An O atom (bonded to 4 In; 3.26 Å from the defect) at an O vacancy holding one H (charge +1; as H on metal; the missing O was bonded to 4 In; nearest metals In at 2.3 Å, In at 2.4 Å, In at 2.5 Å, In at 2.6 Å and In at 3.5 Å) in amorphous In2O3 was studied in DFT (r2SCAN) (remark: not checked against measurements; a learned potential made the glass; without the cell's charged background, about 0.2 eV higher per unit of positive charge; with the core hole its sign may differ), where its O 1s binding energy shift without final-state effects, relative to the O average in the defect-free film equals 0.17 eV and its O 1s binding energy shift in the initial-state approximation, relative to the same atom without the defect equals 0.02 eV.